Sr5Ge2Bi2 in Cmce by r2SCAN+rVV10 -> bismuth 6p occupation number per atom 4.8, occupied Bi 6p band centre relative to E_F -1.29 eV
Sc2Pd3Ga5 in Cmc21 by r2SCAN -> gallium 4p occupation number per atom 2.2, occupied Ga 4p band centre relative to E_F -3.26 eV
CuAsF5 in C2/c by r2SCAN+U+rVV10 -> copper 3d occupation number per atom 9.1, occupied Cu 3d band centre relative to the VBM -2.74 eV, arsenic 4s occupation number per atom 1.6, occupied As 4s band centre relative to the VBM -6.36 eV, arsenic 4p occupation number per atom 1.3, occupied As 4p band centre relative to the VBM -4.18 eV
RbPbMn2I8 in P-3 by r2SCAN+U+rVV10 -> rubidium 4p occupation number per atom 6.0, occupied Rb 4p band centre relative to E_F -10.49 eV, lead 6s occupation number per atom 1.9, occupied Pb 6s band centre relative to E_F -7.18 eV, lead 6p occupation number per atom 1.7, manganese 3d occupation number per atom 5.3
TiFeRuIr in F-43m by r2SCAN -> iridium 5d occupation number per atom 8.0, occupied Ir 5d band centre relative to E_F -3.59 eV
MgPd2Pt in Fm-3m by r2SCAN -> palladium 4d occupation number per atom 9.5, occupied Pd 4d band centre relative to E_F -2.62 eV, platinum 5d occupation number per atom 9.2, occupied Pt 5d band centre relative to E_F -2.55 eV
Pd3Au2Al4 in C2/m by r2SCAN -> palladium 4d occupation number per atom 9.4, occupied Pd 4d band centre relative to E_F -3.62 eV, gold 5d occupation number per atom 9.6, occupied Au 5d band centre relative to E_F -6.02 eV, aluminum 3p occupation number per atom 2.3, occupied Al 3p band centre relative to E_F -4.55 eV
MgPd14Al in P4/mmm by r2SCAN -> palladium 4d occupation number per atom 9.3, occupied Pd 4d band centre relative to E_F -2.58 eV, aluminum 3p occupation number per atom 2.0, occupied Al 3p band centre relative to E_F -3.91 eV
Ba2RhHfO6 in Fm-3m by r2SCAN -> oxygen 2p occupation number per atom 5.1, occupied O 2p band centre relative to E_F -3.08 eV
pyrochlore Tm2Ru2O7 by r2SCAN -> thulium 5d occupation number per atom 1.1, occupied Tm 5d band centre relative to the VBM -4.79 eV, ruthenium 4d occupation number per atom 5.8, occupied Ru 4d band centre relative to the VBM -3.65 eV, oxygen 2p occupation number per atom 4.9, occupied O 2p band centre relative to the VBM -4.36 eV
C18H24N4O8S2 in P-1 by r2SCAN+rVV10 -> carbon 2p occupation number per atom 2.8, occupied C 2p band centre relative to the VBM -4.73 eV, hydrogen 1s occupation number per atom 0.6, occupied H 1s band centre relative to the VBM -6.12 eV, oxygen 2p occupation number per atom 4.9, occupied O 2p band centre relative to the VBM -3.26 eV
Rb3YAc2Se6 in C2/m by r2SCAN+rVV10 -> selenium 4p occupation number per atom 4.8, occupied Se 4p band centre relative to the VBM -1.05 eV
Zr5Co2Au in I4/mcm by r2SCAN -> zirconium 4d occupation number per atom 3.1, occupied Zr 4d band centre relative to E_F -1.93 eV, cobalt 3d occupation number per atom 7.8, occupied Co 3d band centre relative to E_F -2.13 eV, gold 5d occupation number per atom 9.5, occupied Au 5d band centre relative to E_F -5.55 eV
SrCrIn5 in P4/mmm by r2SCAN -> chromium 3d occupation number per atom 5.0, occupied Cr 3d band centre relative to E_F -1.87 eV, indium 5s occupation number per atom 1.3, occupied In 5s band centre relative to E_F -5.18 eV, indium 5p occupation number per atom 2.1, occupied In 5p band centre relative to E_F -2.52 eV
Y5Pd2Ga in I4/mcm by r2SCAN -> yttrium 4d occupation number per atom 1.9, occupied Y 4d band centre relative to E_F -1.72 eV, palladium 4d occupation number per atom 9.3, occupied Pd 4d band centre relative to E_F -3.64 eV, gallium 4s occupation number per atom 1.2, occupied Ga 4s band centre relative to E_F -6.12 eV
CaPdTe in P63/mmc by r2SCAN -> palladium 4d occupation number per atom 9.6, occupied Pd 4d band centre relative to E_F -3.48 eV, tellurium 5s occupation number per atom 1.8, occupied Te 5s band centre relative to E_F -12.95 eV, tellurium 5p occupation number per atom 4.9, occupied Te 5p band centre relative to E_F -4.51 eV
MgCu4ZnIn2 in P4/mmm by r2SCAN -> copper 3d occupation number per atom 9.8, occupied Cu 3d band centre relative to E_F -3.62 eV, zinc 3d occupation number per atom 10, occupied Zn 3d band centre relative to E_F -7.97 eV, indium 5s occupation number per atom 1.4, occupied In 5s band centre relative to E_F -6.69 eV
Cu6NbVTe8 in P-42m by r2SCAN+rVV10 -> copper 3d occupation number per atom 9.8, occupied Cu 3d band centre relative to the VBM -2.73 eV, niobium 4d occupation number per atom 4.4, occupied Nb 4d band centre relative to the VBM -2.68 eV, vanadium 3d occupation number per atom 4.0, occupied V 3d band centre relative to the VBM -1.89 eV
RhGaGe2 in Cmcm by r2SCAN -> rhodium 4d occupation number per atom 8.3, occupied Rh 4d band centre relative to E_F -3.54 eV, gallium 4s occupation number per atom 1.3, occupied Ga 4s band centre relative to E_F -6.15 eV, gallium 4p occupation number per atom 1.7, occupied Ga 4p band centre relative to E_F -4.87 eV
NaZnVF6 in P-31c by r2SCAN+U -> zinc 3d occupation number per atom 10, occupied Zn 3d band centre relative to the VBM -5.00 eV, vanadium 3d occupation number per atom 2.9, occupied V 3d band centre relative to the VBM -2.27 eV, fluorine 2p occupation number per atom 5.7, occupied F 2p band centre relative to the VBM -4.68 eV
CaMg2Ag2 in I4/mmm by r2SCAN -> silver 4d occupation number per atom 9.9, occupied Ag 4d band centre relative to E_F -5.26 eV
Ba4RhSb in C2/c by r2SCAN -> barium 5p occupation number per atom 6.0, occupied Ba 5p band centre relative to E_F -14.46 eV, rhodium 4d occupation number per atom 9.0, occupied Rh 4d band centre relative to E_F -1.80 eV, antimony 5s occupation number per atom 1.8, occupied Sb 5s band centre relative to E_F -8.96 eV
NbIrGa in P-6m2 by r2SCAN -> gallium 4p occupation number per atom 2.3, occupied Ga 4p band centre relative to E_F -3.65 eV
PaOI in R-3m by r2SCAN+rVV10 -> protactinium 6d occupation number per atom 1.9, occupied Pa 6d band centre relative to the VBM -4.59 eV, protactinium 5f occupation number per atom 1.8, occupied Pa 5f band centre relative to the VBM -1.33 eV, oxygen 2p occupation number per atom 4.5, occupied O 2p band centre relative to the VBM -6.38 eV